Calculated properties

Crystal & System & Functional & Remark & Result \\
\hline
clean (0001) facet of Ru & reaction [C6H17N2Si]* + TiCl4 → Cl* + [C6H17N2Si]TiCl3* at a full inhibitor layer of bis(dimethylamino)dimethylsilane (bound by SiMe2(NMe2)2 → SiC6H17N2* + ½ H2; 1.9 per nm²), 1.57 nm² cell, gas at 10 Pa & transition-state theory on rev-vdW-DF2//r2SCAN+rVV10 & not checked against measurements; from a constrained structure, not a true saddle; the adsorbed precursor is ionized, so this holds only at about one per cell; with estimated vibrations & log10 of the rate constant of the reaction from the adsorbed state in s⁻¹ (250 °C) 7.2 \\
bare Mo(110) & reaction [C4H9S]* + MoO2Br2 → Br* + [C4H9S]MoO2Br* at a full inhibitor layer of butanethiol (bound by BuSH → C4H9S* + ½ H2; 5.9 per nm²), 1.54 nm² cell, gas at 10 Pa & transition-state theory on optB88-vdW//r2SCAN+rVV10 & not checked against measurements; from a constrained structure, not a true saddle; the adsorbed precursor is ionized, so this holds only at about one per cell; the top may be a constrained point on the way into the layer; with estimated vibrations & log10 of the rate constant of the reaction from the adsorbed state in s⁻¹ (400 °C) -3.7 \\
amorphous SiO2 surface with an OH density of 4.1 nm⁻² & reaction [C2H3O2]* + Ru(acac)3 → acac* + [C2H3O2]Ru(acac)2 (Ru(acac)3 = tris(acetylacetonato)ruthenium) at a full inhibitor layer of acetic acid (bound by AcOH + OH* → C2H3O2* + H2O; 3.4 per nm²), less one molecule per cell,, 1.45 nm² cell, gas at 10 Pa & transition-state theory on HSE06-D3(BJ)//r2SCAN+rVV10 & not checked against measurements; crowded by its periodic images; one patch of a glass that a learned potential made; the slab has a lower form; with estimated vibrations & log10 of the rate constant of the reaction from the adsorbed state in s⁻¹ (250 °C) -11.9 \\
W(110), with half a layer of O in threefold hollows (2×1) & reaction [C4H9S]* + Ru(EtCp)2 → EtCp* + [C4H9S]Ru(EtCp) (Ru(EtCp)2 = bis(ethylcyclopentadienyl)ruthenium) at a full inhibitor layer of butanethiol (bound by BuSH → C4H9S* + ½ H2; 5.3 per nm²), 1.70 nm² cell, gas at 10 Pa & transition-state theory on optB88-vdW//r2SCAN+rVV10 & not checked against measurements; an inhibitor lifts off the surface, over an unknown barrier; from a constrained structure, not a true saddle; with estimated vibrations & log10 of the rate constant of the reaction from the adsorbed state in s⁻¹ (250 °C) -44.5 \\
amorphous HfO2 surface with an OH density of 6.7 nm⁻² & reaction [C2H3O2]* + HfCp(OMe)3 → OMe* + [C2H3O2]Hf(C5H5)(OMe)2* (HfCp(OMe)3 = (cyclopentadienyl)trimethoxohafnium) at a full inhibitor layer of acetic acid (bound by AcOH + OH* → C2H3O2* + H2O; 6.7 per nm²), less one molecule per cell,, 1.19 nm² cell, gas at 10 Pa & transition-state theory on rev-vdW-DF2//r2SCAN+rVV10 & not checked against measurements; a higher saddle may lie on the way; an unconfirmed saddle; one patch of a glass that a learned potential made; with estimated vibrations & log10 of the rate constant of the reaction from the adsorbed state in s⁻¹ (250 °C) -4.7 \\
adsorbate-free amorphous Al2O3 & reaction HfCl4 → HfCl3* + Cl* at a full inhibitor layer of aniline (bound by aniline → C6H6N* + H*; 2.7 per nm²), 1.11 nm² cell, gas at 10 Pa & transition-state theory on ωB97M-V//r2SCAN+rVV10 & not checked against measurements; one patch of a glass that a learned potential made; with estimated vibrations & log10 of the rate constant of the reaction from the adsorbed state in s⁻¹ (250 °C) -3.0 \\
bare TiN(100) surface & reaction Mo(CO)6 → Mo(CO)5* + CO* at a full inhibitor layer of methanethiol (bound by MeSH → CH3S* + ½ H2; 6.2 per nm²), less one molecule per cell,, 1.78 nm² cell, gas at 10 Pa & transition-state theory on optB88-vdW//r2SCAN+rVV10 & not checked against measurements; with estimated vibrations & log10 of the rate constant of the reaction from the adsorbed state in s⁻¹ (250 °C) -3.2 \\
bare Co(0001) & reaction Ru(EtCp)2 → Ru(EtCp)* + EtCp* (Ru(EtCp)2 = bis(ethylcyclopentadienyl)ruthenium) at a full inhibitor layer of acetic acid (bound by AcOH → C2H3O2* + ½ H2; 6.8 per nm²), less one molecule per cell,, 1.47 nm² cell, gas at 10 Pa & transition-state theory on optB88-vdW//r2SCAN+rVV10 & not checked against measurements; from a constrained structure, not a true saddle; the inhibitors move aside, over an unknown barrier; with estimated vibrations & log10 of the rate constant of the reaction from the adsorbed state in s⁻¹ (250 °C) -27.9 \\
bare Cu(111) & reaction [C4H7O2]* + HfCp(NMe2)3 → NMe2* + [C4H7O2]Hf(C5H5)(NMe2)2* (HfCp(NMe2)3 = (cyclopentadienyl)tris(dimethylamido)hafnium) at a full inhibitor layer of butanoic acid (bound by nPrCOOH → C4H7O2* + ½ H2; 6.1 per nm²), less one molecule per cell,, 1.48 nm² cell, gas at 10 Pa & transition-state theory on optB88-vdW//r2SCAN+rVV10 & not checked against measurements; a structure isn't fully relaxed; a surface atom is drawn up, over an unknown barrier; from a constrained structure, not a true saddle; with estimated vibrations & log10 of the rate constant of the reaction from the adsorbed state in s⁻¹ (250 °C) -21.4 \\
2×1-reconstructed Si(100) with both atoms of each dimer terminated by one H apiece & reaction Mo(NtBu)2(NMe2)2 → MoC12H30N4(H)* (in which the surface's Si-H bond parts, with what it took from the surface in brackets; Mo(NtBu)2(NMe2)2 = bis(tert-butylimido)bis(dimethylamido)molybdenum), 2.36 nm² cell, gas at 10 Pa & transition-state theory on HSE06-D3(BJ)//r2SCAN+rVV10 & r2SCAN+rVV10 missed its lab check on sticking probabilities; from a constrained structure, not a true saddle; with estimated vibrations & log10 of the rate constant of the reaction from the adsorbed state in s⁻¹ (250 °C) 10.4 \\